Formula & Space group & Case & Method & max. atomic spin moment ms [μ_B] \\
\hline
monoclinic Bi1 Cl6 Cu1 Tl1 & C2 & (100) face, 13.8 Å thick & r2SCAN & 0.579 \\